rev-vdW-DF2 predicts that HCOOH adsorbed on bare Cu(100) (coverage 0.99 per nm², intact) has a shortest O(adsorbate)-Cu(surface) bond length of 2.12 angstrom.